Simulation summary

| compound | system | functional | remark | core-level Hf 4f7/2 binding energy (from the vacuum level of the adsorbate-free surface, calibrated to one measured line) [eV] |
|---|---|---|---|---|
| aminated monoclinic HfO2(001) slab with 3.8 NH2 and 3.8 OH per nm², both in bridge sites | surface Hf atom (bonded to 5 O and N, and to Cl of the adsorbate; 1.2 Å below the adsorbate-free surface's top heavy atom) beside reacted SiMe3Cl (split into C3H9Si (on N) and Cl (on Hf)), θ = 0.95 nm⁻² | HSE06 ΔSCF on r2SCAN+rVV10 geometries | its lab check passed, but had no case like this; the surface is metastable, as it has a lower form; its calibration, in a metal, may not carry over; other products may be lower; less sure for a transition metal in a compound | 20.52 |